ordered FeAl₀.₅Ga₁.₅O₄ (space group #166) by MACE-MPA-0 (machine-learned potential) (remark: not the ground state) => frequency of the lowest Γ-point optical mode (negative values denote imaginary frequencies) 123.4 cm⁻¹
AlSiO3 (space group P-31m) by DFT (PBEsol) => volume 11.4 A^3/atom